amorphous GaZnO_x (Ga/Zn = 1/2), O atom (of a hydroxyl; neighbours Zn at 1.97 Å (which has 4 O), Zn at 2.01 Å (5 O), Zn at 2.05 Å (4 O); H at 0.980 Å; 0.98 Å from the defect) at interstitial H (charge +1; as a hydroxyl; nearest metals Zn at 2.3 Å, Zn at 2.4 Å, Ga at 2.5 Å, Zn at 2.5 Å and Zn at 2.6 Å) | HSE06 ΔSCF on r2SCAN geometries (remark: a learned potential made the glass; without the cell's charged background, about 0.2 eV higher per unit of positive charge) | oxygen 1s core-level binding energy minus its mean value in the film without defects: 1.74 eV
gaseous LaH, name: lanthanum monohydride | B2GP-PLYP-D3(BJ)//ωB97X-D3(BJ) (remark: not checked against measurements; spin-contaminated) | E(neutral) − E(anion) with both at the neutral equilibrium geometry: 0.56 eV | EA_adiab: 0.59 eV | first VDE of the corresponding monoanion: 0.65 eV
thermal ALD of Mo on Mo(110) using bis(ethylbenzene)molybdenum followed by CH<sub>3</sub>CH<sub>2</sub>OH, doses: 10 Pa for 2 s then 100 Pa for 10 s, with 5 s purges, PhEt: ethylbenzene | a mean-field microkinetic model on RPBE//rev-vdW-DF2 (worse than guessing on published processes) (remark: this model missed its lab check; the model has no sink for the precursor's carbon, so any that stays limits growth; no growth of Mo, with solid Mo2C favoured; that may be false, as this functional puts deposition too far uphill) | net Mo atom uptake per ALD cycle at 100 °C: 0.00 atoms/nm² | net Mo atom uptake per ALD cycle at 200 °C: 0.00 atoms/nm² | net Mo atom uptake per ALD cycle at 300 °C: 0.00 atoms/nm²
gas-phase dissociation Zn(EtCp)2 → Zn(EtCp) + EtCp | r2SCAN-D4//ωB97X-D3(BJ) (remark: not checked against measurements) | D_0: 2.38 eV
gaseous c-C4H6F2, name: 1,1-difluorocyclobutane | ωB97M-V without VV10//ωB97X-D3(BJ) | electric dipole moment: 2.52 D | orientationally averaged static electronic polarizability: 7.25 Å^3
isolated TiO<sub>2</sub>(101) slab of 4 cation layers cleaved from bulk anatase (I41/amd), in-plane lattice constants optimized, areas taken before relaxation, unpassivated | one-shot HSE06 on r2SCAN+rVV10 orbitals and geometries (remark: not checked against measurements; the k-mesh can miss a band edge) | ionization energy averaged over both surfaces: 8.44 eV
gas-phase reaction RuO4 + Si(OH)(NH2)3 → RuO3(OSi(NH2)3)(OH), second reactant: a molecular model of a silanol on nitride; surface modeled: silicon nitride | ωB97X-D3(BJ) (remark: a species has a lower, rearranged form) | partial charge on the product's ruthenium atom (Hirshfeld scheme): 1.05 e
the gas-phase reaction Se(OMe)2 + NH3 → Se(NH2)(OMe) + MeOH | ωB97M-V//PBE0-D3(BJ) (remark: not checked against measurements) | heat of reaction at 298 K (ΔH, negative if exothermic): -5.2 kJ mol⁻¹ | ΔG<sub>rxn</sub> at 298 K and 1 bar: -11 kJ mol⁻¹ | ΔG<sub>rxn</sub> at 500 K and 1 bar: -16 kJ mol⁻¹ | ΔG<sub>rxn</sub> at 700 K and 1 bar: -21 kJ mol⁻¹
near-interface dangling-bond defect on a Si atom bonded to three C atoms, in SiO<sub>2</sub> on the polar (0001)/(000-1) surfaces of 4H-SiC, 0.8 Å into the 4H-SiC from interface 1, the Si face, (0001), of 4H-SiC against SiO2, total charge 0, reaction: Si• + H2 → Si-H + H | r2SCAN+rVV10 (remark: one path at one site in one model; the released atom ends up bonded, not free; the same calculation in HSE06 missed its lab check) | energy change from the isolated neutral dangling bond and gaseous H<sub>2</sub> to the initial state: -0.05 eV | energy at the top of the minimum-energy path relative to the unreacted neutral dangling bond and isolated H<sub>2</sub>: 0.82 eV | FS energy referenced to the separated reactants, neutral dangling bond and gas-phase H<sub>2</sub>: -1.24 eV | ΔE<sub>rxn</sub> (separated reactants → separated products): 1.00 eV
Br-loss channel forming InF<sub>2</sub>⁻ in DEA to gaseous InF<sub>2</sub>Br | r2SCAN-D4//ωB97X-D3(BJ) (remark: not checked against measurements) | 0 K thermochemical threshold energy: 0.06 eV
Ir(111) with an adatom, reaction IrCl2(CO)* → IrCl2(CO)(g) at the added Ir atom (originally bonded to 3 Ir), 1.59 nm² cell | r2SCAN+rVV10 (remark: not checked against measurements; a state may be metastable) | desorption energy of the etching product: 4.33 eV
amorphous InGaO_x (In/Ga = 2/1), O atom (bonded to 1 In and 3 Ga; 3.98 Å from the defect) at an O vacancy (charge 0; the missing O was bonded to 2 In and 1 Ga; nearest metals In at 1.5 Å, In at 1.8 Å, Ga at 1.9 Å, Ga at 3.5 Å and In at 3.6 Å) | HSE06 on r2SCAN geometries (remark: such values missed their lab check; a learned potential made the glass) | oxygen-17 quadrupolar coupling C_Q: 2.48 MHz